DFT results

According to r²SCAN+rVV10, CuAuIn₂Te₂Se₂ (C2) has a mass per unit volume of 6.61 g/cm3, a formation energy ΔE_cp relative to the most competing phases of 69 meV per atom and a crystal binding energy relative to isolated atoms of 3.30 eV atom⁻¹.